Simulation summary

r2SCAN predicts that LaOs$_{2}$Si$_{2}$ (I4/mmm) has an ω$_{p}$ of 4.2 eV, a v$_{F}$,rms of 0.55 ×10⁶ m/s, a N(E$_{F}$) for both spins of 0.40 per eV per atom, a λ$_{ep}$ of 0.26, a transport e-ph coupling strength (λ$_{tr}$) of 0.29 and an energy below which phonons contribute 50% of the transport coupling constant λ$_{tr}$ of 14 meV.
r2SCAN predicts that Te$_{3}$Y$_{4}$Zn (Cmmm) has a Drude plasma frequency in the a direction of 2.6 eV, a plasma energy ħω_p in the b direction of 2.5 eV and an ω$_{p}$ (E ∥ c) of 2.2 eV.
r2SCAN predicts that GaMg$_{3}$Ni$_{2}$ (Fd-3m) has an ω$_{p}$ of 4.3 eV, a v$_{F}$,rms of 0.53 ×10⁶ m/s, an ω$_{log}$ of 20 meV, an Allen–Dynes root-mean-square phonon frequency ω$_{2}$ of 23 meV, a λ⟨(ħω)²⟩ of 98 meV² and an energy below which phonons contribute 50% of the EPC constant λ of 20 meV.
r2SCAN gives vanadium aluminum carbide MAX phase (P6$_{3}$/mmc) an ω$_{p}$ of 4.1 eV, a v$_{F}$,rms of 0.34 ×10⁶ m/s, a N(E$_{F}$) for both spins of 0.67 per eV per atom, a λ$_{ep}$ of 0.35, a transport e-ph coupling strength (λ$_{tr}$) of 0.37 and an energy below which phonons contribute 50% of the transport coupling constant λ$_{tr}$ of 34 meV.
r2SCAN gives PdSnY (P-62m) a Drude plasma frequency in the a direction of 2.5 eV and an ω$_{p}$ (E ∥ c) of 3.8 eV.
PBEsol + SOC gives Ba$_{2}$O$_{4}$Ta (I4/mmm) an ω$_{p}$ of 3.3 eV, a v$_{F}$,rms of 0.48 ×10⁶ m/s, a N(E$_{F}$) for both spins of 0.28 per eV per atom, a λ$_{ep}$ of 0.37, a transport e-ph coupling strength (λ$_{tr}$) of 0.38 and an energy below which phonons contribute 50% of the transport coupling constant λ$_{tr}$ of 27 meV.
PBEsol + SOC predicts that SrPtGe (P213) has an ω$_{p}$ of 2.6 eV, a v$_{F}$,rms of 0.56 ×10⁶ m/s, a N(E$_{F}$) for both spins of 0.19 per eV per atom, a λ$_{ep}$ of 0.20, a transport e-ph coupling strength (λ$_{tr}$) of 0.19 and an energy below which phonons contribute 50% of the transport coupling constant λ$_{tr}$ of 11 meV.
r2SCAN predicts that Au$_{3}$In$_{4}$La (P4/mmm) has a Drude plasma frequency in the a direction of 6.1 eV and an ω$_{p}$ (E ∥ c) of 3.8 eV.
r2SCAN gives Ga$_{3}$Ge$_{2}$RuScY$_{2}$ (Amm2) an ω$_{p}$ of 1.9 eV, a v$_{F}$,rms of 0.33 ×10⁶ m/s, a N(E$_{F}$) for both spins of 0.25 per eV per atom, a λ$_{ep}$ of 0.23, a transport e-ph coupling strength (λ$_{tr}$) of 0.23 and an energy below which phonons contribute 50% of the transport coupling constant λ$_{tr}$ of 19 meV.
r2SCAN predicts that AsS$_{2}$Sc$_{3}$ (Immm) has a Drude plasma frequency in the a direction of 5.3 eV, a plasma energy ħω_p in the b direction of 5.5 eV and an ω$_{p}$ (E ∥ c) of 5.1 eV.
r2SCAN gives BaAl2 (Fd-3m) an ω$_{p}$ of 4.9 eV, a v$_{F}$,rms of 0.69 ×10⁶ m/s, an ω$_{log}$ of 15 meV, an Allen–Dynes root-mean-square phonon frequency ω$_{2}$ of 18 meV, a λ⟨(ħω)²⟩ of 210 meV² and an energy below which phonons contribute 50% of the EPC constant λ of 14 meV.
r2SCAN predicts that C15 LuRh$_{2}$ (Fd-3m) has an ω$_{p}$ of 3.9 eV, a v$_{F}$,rms of 0.44 ×10⁶ m/s, an ω$_{log}$ of 13 meV, an Allen–Dynes root-mean-square phonon frequency ω$_{2}$ of 16 meV, a λ⟨(ħω)²⟩ of 82 meV² and an energy below which phonons contribute 50% of the EPC constant λ of 14 meV.
PBEsol + SOC predicts that In5Bi3 (I4/mcm) has an ω$_{p}$ of 2.9 eV, a v$_{F}$,rms of 0.44 ×10⁶ m/s, a N(E$_{F}$) for both spins of 0.46 per eV per atom, a λ$_{ep}$ of 1.10, a transport e-ph coupling strength (λ$_{tr}$) of 1.09 and an energy below which phonons contribute 50% of the transport coupling constant λ$_{tr}$ of 4.7 meV.
r2SCAN predicts that TaW3 (P4/mmm) has a Drude plasma frequency in the a direction of 6.6 eV and an ω$_{p}$ (E ∥ c) of 6.8 eV.
PBEsol + SOC predicts that C$_{2}$ScSn$_{2}$Zr$_{3}$ (P3m1) has a Drude plasma frequency in the a direction of 4.5 eV and an ω$_{p}$ (E ∥ c) of 2.7 eV.
r2SCAN predicts that Mo2C (R-3m) has an ω$_{p}$ of 6.1 eV, a v$_{F}$,rms of 0.61 ×10⁶ m/s, an ω$_{log}$ of 25 meV, an Allen–Dynes root-mean-square phonon frequency ω$_{2}$ of 35 meV, a λ⟨(ħω)²⟩ of 640 meV² and an energy below which phonons contribute 50% of the EPC constant λ of 23 meV.
r2SCAN gives C$_{3}$OSe$_{4}$Y$_{8}$ (R-3m) an ω$_{p}$ of 3.4 eV, a v$_{F}$,rms of 0.58 ×10⁶ m/s, a N(E$_{F}$) for both spins of 0.26 per eV per atom, a λ$_{ep}$ of 0.32, a transport e-ph coupling strength (λ$_{tr}$) of 0.39 and an energy below which phonons contribute 50% of the transport coupling constant λ$_{tr}$ of 22 meV.
PBEsol + SOC gives SrNiSn3 (I4mm) an ω$_{p}$ of 4.1 eV, a v$_{F}$,rms of 0.65 ×10⁶ m/s, a N(E$_{F}$) for both spins of 0.36 per eV per atom, a λ$_{ep}$ of 0.31, a transport e-ph coupling strength (λ$_{tr}$) of 0.31 and an energy below which phonons contribute 50% of the transport coupling constant λ$_{tr}$ of 11 meV.
r2SCAN gives La$_{3}$Ru (Pnma) a Drude plasma frequency in the a direction of 1.8 eV, a plasma energy ħω_p in the b direction of 1.9 eV and an ω$_{p}$ (E ∥ c) of 1.7 eV.
PBEsol gives Ge$_{4}$Sc$_{5}$ (Pnma) an ω$_{p}$ of 1.7 eV, a v$_{F}$,rms of 0.20 ×10⁶ m/s, a N(E$_{F}$) for both spins of 0.54 per eV per atom, a λ$_{ep}$ of 0.41, a transport e-ph coupling strength (λ$_{tr}$) of 0.40 and an energy below which phonons contribute 50% of the transport coupling constant λ$_{tr}$ of 16 meV.
r2SCAN gives Nd$_{2}$Zn$_{17}$ (R-3m) a Drude plasma frequency in the a direction of 4.2 eV and an ω$_{p}$ (E ∥ c) of 4.4 eV.
r2SCAN gives In$_{3}$O$_{2}$Y$_{6}$ (I4/mmm) a Drude plasma frequency in the a direction of 2.3 eV and an ω$_{p}$ (E ∥ c) of 0.70 eV.
PBEsol gives antiperovskite Fe$_{3}$NRh a Drude plasma energy ħω_p in the majority-spin channel of 4.3 eV, a majority-spin density of states at the Fermi level of 0.54 per eV per atom, a majority-spin electron–phonon coupling constant λ of 0.61, an electron–phonon transport coupling constant λ$_{tr}$ for majority-spin carriers of 0.85, a minority-spin plasma energy of 2.9 eV and a density of states at the Fermi energy in the minority spin channel of 0.62 per eV per atom.
r2SCAN gives Ba$_{2}$Zn (I4/mmm) an ω$_{p}$ of 3.5 eV, a v$_{F}$,rms of 0.43 ×10⁶ m/s, a N(E$_{F}$) for both spins of 1.13 per eV per atom, a λ$_{ep}$ of 0.49, a transport e-ph coupling strength (λ$_{tr}$) of 0.50 and an energy below which phonons contribute 50% of the transport coupling constant λ$_{tr}$ of 8.1 meV.
r2SCAN predicts that TcTi (Pm-3m) has an ω$_{p}$ of 7.7 eV, a v$_{F}$,rms of 0.66 ×10⁶ m/s, a N(E$_{F}$) for both spins of 0.78 per eV per atom, a λ$_{ep}$ of 0.45, a transport e-ph coupling strength (λ$_{tr}$) of 0.44 and an energy below which phonons contribute 50% of the transport coupling constant λ$_{tr}$ of 22 meV.
r2SCAN predicts that CdPd$_{2}$Sm$_{2}$ (P4/mbm) has an ω$_{p}$ of 3.8 eV, a v$_{F}$,rms of 0.42 ×10⁶ m/s, an ω$_{log}$ of 9.0 meV, an Allen–Dynes root-mean-square phonon frequency ω$_{2}$ of 10 meV, a λ⟨(ħω)²⟩ of 62 meV² and an energy below which phonons contribute 50% of the EPC constant λ of 9.1 meV.
r2SCAN gives CPrRh$_{3}$ (Pm-3m) an ω$_{p}$ of 2.7 eV, a v$_{F}$,rms of 0.54 ×10⁶ m/s, a N(E$_{F}$) for both spins of 0.14 per eV per atom, a λ$_{ep}$ of 0.25, a transport e-ph coupling strength (λ$_{tr}$) of 0.18 and an energy below which phonons contribute 50% of the transport coupling constant λ$_{tr}$ of 16 meV.
PBEsol predicts that YRu4B4 (I41/acd) has an ω$_{p}$ of 2.3 eV, a v$_{F}$,rms of 0.16 ×10⁶ m/s, a N(E$_{F}$) for both spins of 0.86 per eV per atom, a λ$_{ep}$ of 0.69, a transport e-ph coupling strength (λ$_{tr}$) of 0.72 and an energy below which phonons contribute 50% of the transport coupling constant λ$_{tr}$ of 22 meV.
r2SCAN gives Ga$_{2}$Lu (Imma) an ω$_{p}$ of 4.7 eV, a v$_{F}$,rms of 0.61 ×10⁶ m/s, a N(E$_{F}$) for both spins of 0.43 per eV per atom, a λ$_{ep}$ of 0.43, a transport e-ph coupling strength (λ$_{tr}$) of 0.47 and an energy below which phonons contribute 50% of the transport coupling constant λ$_{tr}$ of 13 meV.
PBEsol + SOC gives B$_{2}$NiW$_{2}$ (Immm) a Drude plasma frequency in the a direction of 2.4 eV, a plasma energy ħω_p in the b direction of 2.5 eV and an ω$_{p}$ (E ∥ c) of 2.1 eV.
PBEsol predicts that Co2FeAl (P4/mmm) has a Drude plasma energy ħω_p in the majority-spin channel of 4.0 eV, a majority-spin density of states at the Fermi level of 0.23 per eV per atom, a majority-spin electron–phonon coupling constant λ of 0.15, an electron–phonon transport coupling constant λ$_{tr}$ for majority-spin carriers of 0.17, a minority-spin plasma energy of 1.4 eV and a density of states at the Fermi energy in the minority spin channel of 0.15 per eV per atom.
PBEsol + SOC predicts that Ni2SbTe2 (P63/mmc) has an ω$_{p}$ of 3.9 eV, a v$_{F}$,rms of 0.51 ×10⁶ m/s, an ω$_{log}$ of 12 meV, an Allen–Dynes root-mean-square phonon frequency ω$_{2}$ of 16 meV, a λ⟨(ħω)²⟩ of 65 meV² and an energy below which phonons contribute 50% of the EPC constant λ of 12 meV.